r²SCAN gives Cu4CoNb (space group F-43m, No. 216) (-1.5% (001) biaxial strain) (remark: doubtful: the average over energy may be far from the value at the Fermi level itself, and can even change the other way) a mean density of states in a window of roughly ±0.2 eV centred on E_F of 0.371 states/eV per atom.
PBEsol predicts that NbHfCGe (space group P-3m1, No. 164) (-1.2% (11-20) biaxial strain) has a mean atomic volume of 14.6 Å^3/atom.
r2SCANh gives thortveitite (scandium disilicate) a calculated minimum direct band gap of 6.157 eV.
r2SCAN-L predicts that Sn4GaCu3Sr2 (space group P-4m2, No. 115) (constrained to the Sr2Ag3GaSn4 lattice) (remark: doubtful) has a mean density of states in a window of roughly ±0.2 eV centred on E_F of 0.423 states/eV per atom.
rev-vdW-DF2 gives SnO (stannous oxide) (space group Pmn21, No. 31) (+1.8% [001]/[010] shear strain) (remark: doubtful: the differences between the cells may be largely numerical noise or rounding) a m_e* of 0.34 m_e.
r²SCAN predicts that CrGaBr2F (space group P4/mmm) (spins alternating (100) planes) (remark: doubtful: it includes the strain energy of another functional's geometry) has an energy referenced to the state obtained from a ferromagnetic (FM) initial guess of 54.96 meV per Cr atom.
r²SCAN gives M-carbon (C) (space group C2/m, No. 12) a calculated E_g of 3.67 eV. In experiments on C (diamond, Fd-3m), the band gap is 5.47 eV (undoped).
PBEsol predicts that LiNO3 (lithium nitrate) (space group R-3c, No. 167) has a length of lattice vector a of 4.688 Å, a unit-cell edge length c of 14.89 Å, a theoretical density of 2.423 g/cm3, a mean nearest-neighbour distance of 1.435 Å, a shortest bond length from N to its first coordination sphere of 1.260 Å and a longest N–neighbour distance in the first coordination sphere of 1.260 Å. Experimentally, it has a = 4.692, c = 15.206 Å (calcite type (NaNO3 structure), hexagonal cell, 293 K) and a density of 2.38 g/cm³ (hexagonal).
rVV10 gives C2H8N6NiS2 (space group P21/c) (at 1 GPa) a m_e* of 2.53 m_e.
LDA predicts that Ir2MoMg (space group P4/mmm, No. 123) has a mean density of states in a window of roughly ±0.2 eV centred on E_F of 0.594 states/eV per atom and an average electron speed at the Fermi level of 5.723 10⁵ m/s.
LDA predicts that ordered CdS0.6Te0.4 (space group Imm2, No. 44) (remark: doubtful: it includes the strain energy of another functional's geometry) has an E_form of -0.50 eV/atom.
r²SCAN predicts that Bi2LaLi2K (space group P-3m1, No. 164) has a stiffness matrix element C13 of 12.08 GPa, a stiffness matrix element C33 of 28.67 GPa, a stiffness matrix element C44 of 17.54 GPa, a Poisson's ratio from the Hill-averaged bulk and shear moduli of 0.165, a longitudinal wave velocity of the polycrystalline aggregate of 3.045 km/s and a transverse sound velocity v_t of the polycrystalline aggregate of 1.929 km/s.